First-principles data

SrO3 (strontium oxide) in Aea2 / PBEsol / lowest optical phonon at the zone centre (negative if imaginary) 57.21 cm⁻¹ / mean electronic relative permittivity 3.119 / long-wavelength refractive index (mean over directions) 1.766
C2F4 in P2_1/c, at 4 GPa / LDA / lowest optical phonon at the zone centre (negative if imaginary) 89.34 cm⁻¹